DFT results

| Formula | Space group | System | Functional | Result |
|---|---|---|---|---|
| Ge₁₇Y₆ | P6̄2m | - | DFT (r2SCAN) | compression modulus 71 GPa |
| Ba₄Ga₂O₇ | P2₁/c | - | DFT (r2SCAN) | magnetic moment per atom 0.00 Bohr magnetons per atom |
| CoFe₃Sc₄ | P4/nmm | - | DFT (r2SCAN) | magnetic moment per atom 0.67 Bohr magnetons per atom |
| Al₄KNb₄O₂₄Sr₇ | P4̄3m | neutral O vacancy defect (Vac_O), O-rich chemical potentials | DFT (r2SCAN) | formation energy E_f 0.53 eV |
| GeN₄SiZn₂ | I4̄ | - | hybrid DFT (HSE06) | calculated min. direct gap 3.99 eV |
| Ca₂InTe₄Th | I4/mmm | (101) surface plane | r2SCAN+rVV10 | surface energy σ 0.57 J/m2 |
| O₂₄Sc₉Tl₇ | P1̄ | - | DFT (r2SCAN) | mean atomic volume 13.2 Å³ per atom |
| Al₂Ir₄Sb₃Ta₃ | Fmm2 | - | r2SCAN+rVV10 | D_calc 12.54 g/cc; signed distance to the hull of all other phases (positive above) 18 meV per atom; cohesion energy 6.58 eV atom⁻¹ |